Calculated properties

[r2SCAN meta-GGA] low-density non-crystalline InGaZnO4 (mass density 5.53 g/cm³), O atom (bonded to 1 In, 1 Ga and 1 Zn; 3.25 Å from the defect) at interstitial H (charge +1; as a hydroxyl; nearest metals Zn at 2.5 Å, Ga at 2.7 Å, In at 2.8 Å, Zn at 2.9 Å and Zn at 3.0 Å) (remark: such values missed their lab check; a learned potential made the glass; the sign means little, as η is near 1): quadrupole coupling C_Q of ¹⁷O = -4.48 MHz, field-gradient asymmetry η = 1